First-principles data

Formula	Space group	Case	Theory	Remark	Result
alpha-Al2O3	R-3c	Nb on Al's site, in its lowest form at each charge	r²SCAN	the supercell may bias an open shell's anisotropy; not checked against measurements	algebraically smallest eigenvalue of P_ij, the elastic dipole tensor, in the 0 charge state (positive if the crystal expands) 14.8 eV; middle principal value of the elastic dipole tensor P_ij at q = 0 (positive = expands the crystal) 18.2 eV; P_1 in the 0 charge state (elastic dipole principal values ordered P_1 ≥ P_2 ≥ P_3, positive for dilatation of the crystal) 18.2 eV
3C-SiC	F-43m	O on C's site next to P on Si's site, in its lowest form at each charge	r²SCAN	the pair may not be bound; not checked against measurements	minimum principal component of the elastic dipole tensor, charge state +2, Fermi level at the valence band maximum (positive for expansion) -7.3 eV; intermediate principal value of the force dipole tensor (elastic dipole, positive for dilation of the crystal) in the +2 charge state, E_F at the valence band top -7.3 eV; P_1 in the +2 charge state for E_F = E_v (elastic dipole principal values ordered P_1 ≥ P_2 ≥ P_3, positive for dilatation of the crystal) 13.7 eV
beta-Si3N4	-	S(i) defect, at the global minimum of its migration energy profile	PBEsol	not checked against measurements	algebraically smallest eigenvalue of P_ij, the elastic dipole tensor, in the 0 charge state (positive if the crystal expands) 5.5 eV; middle principal value of the elastic dipole tensor P_ij at q = 0 (positive = expands the crystal) 5.6 eV; P_1 in the 0 charge state (elastic dipole principal values ordered P_1 ≥ P_2 ≥ P_3, positive for dilatation of the crystal) 7.7 eV
α-quartz GeO2	P3_121, no. 152	Vac(Ge)-Vac(O), most favourable atomic arrangement for each defect charge	HSEsol	the supercell may bias an open shell's anisotropy; not checked against measurements	minimum principal component of the elastic dipole tensor, charge state +1, Fermi level at the valence band maximum (positive for expansion) -14.1 eV; intermediate principal value of the force dipole tensor (elastic dipole, positive for dilation of the crystal) in the +1 charge state, E_F at the valence band top 0.4 eV; P_1 in the +1 charge state for E_F = E_v (elastic dipole principal values ordered P_1 ≥ P_2 ≥ P_3, positive for dilatation of the crystal) 3.2 eV
hexagonal La2O3	P-3m1, no. 164	Fe(La) defect, most favourable atomic arrangement for each defect charge	DD-r2SCAN	the supercell may bias an open shell's anisotropy; not checked against measurements	minimum principal component of the elastic dipole tensor, charge state +1, Fermi level at the valence band maximum (positive for expansion) -8.3 eV; intermediate principal value of the force dipole tensor (elastic dipole, positive for dilation of the crystal) in the +1 charge state, E_F at the valence band top -6.4 eV; P_1 in the +1 charge state for E_F = E_v (elastic dipole principal values ordered P_1 ≥ P_2 ≥ P_3, positive for dilatation of the crystal) 1.8 eV
beta-Ga2O3	C2/m, no. 12	C(O)-Li(i), most favourable atomic arrangement for each defect charge	HSE06	not checked against measurements	minimum principal component of the elastic dipole tensor, charge state +1, Fermi level at the valence band maximum (positive for expansion) -3.3 eV; intermediate principal value of the force dipole tensor (elastic dipole, positive for dilation of the crystal) in the +1 charge state, E_F at the valence band top 14.3 eV; P_1 in the +1 charge state for E_F = E_v (elastic dipole principal values ordered P_1 ≥ P_2 ≥ P_3, positive for dilatation of the crystal) 20.0 eV
C	Fd-3m, no. 227	N(C)-Vac(C), at the global minimum of its migration energy profile	HSE06	the same calculation in r2SCAN missed its lab check	algebraically smallest eigenvalue of P_ij, the elastic dipole tensor, in the 0 charge state (positive if the crystal expands) -8.0 eV; middle principal value of the elastic dipole tensor P_ij at q = 0 (positive = expands the crystal) 0.1 eV; P_1 in the 0 charge state (elastic dipole principal values ordered P_1 ≥ P_2 ≥ P_3, positive for dilatation of the crystal) 8.9 eV
monoclinic HfO2	P2_1/c, no. 14	C(O)-Ti(Hf), most favourable atomic arrangement for each defect charge	HSE06	not checked against measurements	minimum principal component of the elastic dipole tensor, charge state +4, Fermi level at the valence band maximum (positive for expansion) -2.6 eV; intermediate principal value of the force dipole tensor (elastic dipole, positive for dilation of the crystal) in the +4 charge state, E_F at the valence band top 5.3 eV; P_1 in the +4 charge state for E_F = E_v (elastic dipole principal values ordered P_1 ≥ P_2 ≥ P_3, positive for dilatation of the crystal) 12.2 eV
ordered Hf0.5Zr0.5O2	Pc, no. 7	Ga(Hf) defect, ordered alloy, ground-state structure in each charge state	HSE06	not checked against measurements	minimum principal component of the elastic dipole tensor, charge state -1, Fermi level at the valence band maximum (positive for expansion) -3.2 eV; intermediate principal value of the force dipole tensor (elastic dipole, positive for dilation of the crystal) in the -1 charge state, E_F at the valence band top -2.0 eV; P_1 in the -1 charge state for E_F = E_v (elastic dipole principal values ordered P_1 ≥ P_2 ≥ P_3, positive for dilatation of the crystal) 4.5 eV
baddeleyite (ZrO2)	-	Fe(Zr) defect, most favourable atomic arrangement for each defect charge	HSE06	the supercell may bias an open shell's anisotropy; not checked against measurements	minimum principal component of the elastic dipole tensor, charge state -2, Fermi level at the valence band maximum (positive for expansion) -2.2 eV; intermediate principal value of the force dipole tensor (elastic dipole, positive for dilation of the crystal) in the -2 charge state, E_F at the valence band top 0.1 eV; P_1 in the -2 charge state for E_F = E_v (elastic dipole principal values ordered P_1 ≥ P_2 ≥ P_3, positive for dilatation of the crystal) 7.7 eV
Si2N2O	Cmc21	Cr on Si's site, in its lowest form at each charge	r²SCAN	the supercell may bias an open shell's anisotropy; not checked against measurements	algebraically smallest eigenvalue of P_ij, the elastic dipole tensor, in the 0 charge state (positive if the crystal expands) 2.2 eV; middle principal value of the elastic dipole tensor P_ij at q = 0 (positive = expands the crystal) 4.9 eV; P_1 in the 0 charge state (elastic dipole principal values ordered P_1 ≥ P_2 ≥ P_3, positive for dilatation of the crystal) 7.3 eV
wurtzite AlN	P63mc	Mg on Al's site next to Si on Al's site, in its lowest form at each charge	HSEsol	not checked against measurements	algebraically smallest eigenvalue of P_ij, the elastic dipole tensor, in the 0 charge state (positive if the crystal expands) 0.5 eV; middle principal value of the elastic dipole tensor P_ij at q = 0 (positive = expands the crystal) 1.1 eV; P_1 in the 0 charge state (elastic dipole principal values ordered P_1 ≥ P_2 ≥ P_3, positive for dilatation of the crystal) 2.5 eV
α-quartz SiO2	P3_221, no. 154	B(Si)-C(Si), most favourable atomic arrangement for each defect charge	DD-r2SCAN	the supercell may bias an open shell's anisotropy; not checked against measurements	algebraically smallest eigenvalue of P_ij, the elastic dipole tensor, in the 0 charge state (positive if the crystal expands) -7.9 eV; middle principal value of the elastic dipole tensor P_ij at q = 0 (positive = expands the crystal) 0.3 eV; P_1 in the 0 charge state (elastic dipole principal values ordered P_1 ≥ P_2 ≥ P_3, positive for dilatation of the crystal) 1.8 eV
C16 CuAl2	-	vanadium-on-aluminum substitution	PBEsol	not checked against measurements	minimum principal component of the elastic dipole tensor (positive = expansive) -3.8 eV; median of the three elastic dipole tensor eigenvalues (positive when the crystal tends to expand) -2.5 eV; maximum eigenvalue of the elastic dipole tensor P_ij (positive = expansive) -1.9 eV
diamond cubic Si	Fd-3m, no. 227	Ta(i) defect, at the global minimum of its migration energy profile	PBEsol	the same calculation in r2SCAN missed its lab check	algebraically smallest eigenvalue of P_ij, the elastic dipole tensor, in the 0 charge state (positive if the crystal expands) 2.5 eV; middle principal value of the elastic dipole tensor P_ij at q = 0 (positive = expands the crystal) 2.5 eV; P_1 in the 0 charge state (elastic dipole principal values ordered P_1 ≥ P_2 ≥ P_3, positive for dilatation of the crystal) 3.1 eV
InGaZnO4	P2/m	Hf on In's site next to interstitial O, with its cations ordered, in its lowest form at each charge	HSE06	not checked against measurements	minimum principal component of the elastic dipole tensor, charge state +1, Fermi level at the valence band maximum (positive for expansion) 4.5 eV; intermediate principal value of the force dipole tensor (elastic dipole, positive for dilation of the crystal) in the +1 charge state, E_F at the valence band top 6.6 eV; P_1 in the +1 charge state for E_F = E_v (elastic dipole principal values ordered P_1 ≥ P_2 ≥ P_3, positive for dilatation of the crystal) 19.6 eV